Calculated properties

r²SCAN run on Mg3Cu2Be [Fd-3m], (110) surface finished: specific surface energy = 1.3 J/m^2
r2SCAN+rVV10 run on Ba7Ag2Bi [Cmc21] finished: magnetization M = 0.0 μB per atom
derived from HSE06, and from the study of self-trapping (r2SCAN, with the carrier's self-interaction removed), with any spin-orbit correction run on Cs2CuAlCl5F [P-1] finished: theoretical bandgap with any SOC correction, minus the depth of the hole polaron level = 2.55 eV
r²SCAN run on CeUSb2 [P-3m1] finished: V/N = 34 Å3/atom
HSE run on Sr2CeZrO6 [P21/c] finished: theoretical minimum direct band gap = 4.36 eV, theoretical SOC-corrected band gap = 4.24 eV
GGA-PBEsol run on Ir6BeZnGa4 [P4mm], (103) surface finished: specific surface energy = 2.1 J/m^2
r2SCAN+rVV10 run on PdGaTe4 [P2/m] finished: ρ_calc = 7.49 g/cm3, ΔE vs. competing phases = 69 meV atom⁻¹, cohesive energy per atom = 3.18 eV per atom, DOS(E_F) = 0.34 per eV per atom
r2SCAN+rVV10 run on TbErBr3 [Pbam] finished: shear modulus = 12 GPa, E = 28 GPa
r²SCAN run on Y4Ir3 [I4/mmm] finished: ρ_calc = 9.81 g/cm3, ΔE vs. competing phases = 81 meV atom⁻¹, cohesive energy per atom = 6.18 eV per atom, DOS(E_F) = 0.59 per eV per atom
HSE run on Na6VO4(O2)2 [P21/m] finished: theoretical energy gap = 1.1 eV
r²SCAN run on Ti47NiGe48 [Pm] finished: magnetization M = 0.0 μB per atom
HSE run on CaMg7Si8As16 [P1] finished: theoretical energy gap = 2.1 eV
r²SCAN run on Li4MgZn3N4 [P-43m], (111) surface (remark: may be polar) finished: specific surface energy = 1.1 J/m^2
r2SCAN+rVV10 run on CsK7Si8 [P23] finished: magnetization M = 0.0 μB per atom
r2SCAN+U run on KNaMnAs2O6 [P21] finished: ρ_calc = 3.23 g/cm3
DD-r2SCANH with spin-orbit coupling run on GeSi8C9 [P3m1] finished: energy by which the lowest direct gap exceeds the band gap with the DD-r2SCANH functional = 1.74 eV
r²SCAN run on NaCa3GeSe3 [I-43m] finished: ρ_calc = 3.60 g/cm3, ΔE vs. competing phases = 95 meV atom⁻¹, cohesive energy per atom = 4.05 eV per atom
r²SCAN run on Be4GeSi3N8 [P1] finished: electron density-of-states effective mass = 1.05 m_0, hole density-of-states effective mass = 2.10 m_0, smallest splitting between the lowest and next conduction bands near the conduction band minimum = 0.29 eV, effective electron mass m_n* in the direction of lowest mass = 0.54 m_0, effective electron mass m_n* in the direction of largest mass = 0.75 m_0, splitting between the spin-up and spin-down conduction band minima = 0.00 eV
RPA, on RPBE's structures run on Ir2ZrAl [P4/mmm], (111) surface, sites: 2 finished: RPA adsorption energy of CO = -1.27 eV
r2SCAN+rVV10 run on Ag2ZnSiO4 [Pc] finished: E_form = -1.6 eV per atom
r2SCAN+rVV10 run on CsLa2PS2 [R-3m] finished: shear modulus = 27 GPa, E = 70 GPa
r²SCAN run on Ti4AlGeSi6 [P-1] finished: bulk modulus B_0 = 140 GPa
r²SCAN run on NiPtP4 [P21/c] finished: theoretical energy gap = 0.1 eV
r²SCAN run on CaThC3 [Cmcm] finished: E_form = -0.2 eV per atom
RPBE run on Cr8Se13 [P3], (0001) surface finished: RPBE ΔE_ads(*H) = 0.06 eV, adsorption energy of OH calculated with the RPBE functional = -0.95 eV, RPBE-calculated ΔE_ads(H) − ΔE_ads(OH) = 1.01 eV
a learned potential, on a structure that the potential relaxed and DFT didn't run on KZr12B16Bi7 [P3m1] finished: V_MLIP (MLIP-relaxed geometry, not DFT-relaxed) = 16.45 Å3/atom, E_f (MLIP energy and geometry, not DFT-relaxed) = -0.796 eV per atom, ΔE_MLIP vs. competing phases (MLIP-relaxed, not DFT-relaxed) = 67 meV atom⁻¹
r²SCAN run on Y8O10(O2)F2 [C2/m] finished: shear modulus = 57 GPa, E = 151 GPa
r2SCAN+rVV10 run on YSn2O3Cl [P4/nmm] finished: V/N = 17 Å3/atom
r2SCAN+rVV10 run on InGaAs2 [P-4m2] finished: V/N = 25 Å3/atom
r2SCAN+D4 run on BN [P-62c] finished: magnetization M = 0.0 μB per atom
r2SCAN+rVV10 run on BeZnAsI [Cc] finished: V/N = 24 Å3/atom
r²SCAN run on Y3Zr2PbSn2 [Cmcm] finished: bulk modulus B_0 = 80 GPa